## am-InGaZnO4, 15 O atoms (those within 4 Å of the defect) at an O vacancy holding one H (charge +1; as H on metal; the missing O was bonded to 1 In, 1 Ga and 1 Zn; nearest metals Ga at 2.0 Å, In at 2.3 Å, Zn at 2.5 Å, Ga at 2.8 Å and Ga at 3.2 Å)
r2SCAN results
remark: not checked against measurements; a learned potential made the glass; without the cell's charged background, about 0.2 eV higher per unit of positive charge
mean O 1s binding energy shift in the initial-state approximation, relative to the same atoms without the defect: 0.17 eV

## dehydrated a-SiO2 (1.4 free OH nm⁻², strained and exposed Si), reaction Mo(CO)6 → MoC6O6* (in which the surface's Si-O bond parts), 1.45 nm² supercell, gas pressure 10 Pa
transition-state theory on optB88-vdW//r2SCAN+rVV10 results
remark: r2SCAN+rVV10 missed its lab check on sticking probabilities; one patch of a glass that a learned potential made; the slab has a lower form; with estimated vibrations
lg(k/s⁻¹) for the reaction starting from the adsorbed state, 250 °C: -1.3